{"formula": "ordered Sc0.5Al0.5N", "sg": "#160", "case": "S_N (next to 4 Sc), 1 out of 16", "xc": "DFT (r2SCAN)", "total spin moment ms of the cell [μB]": 1, "maximum spin magnetic moment on a single atom [μB]": 0.106}
{"formula": "double perovskite Cs2NaSbCl6", "sg": "Fm-3m", "case": "neutral Na interstitial, 30-atom cell", "xc": "DFT (LDA)", "total spin moment ms of the cell [μB]": 1, "maximum spin magnetic moment on a single atom [μB]": 0.834}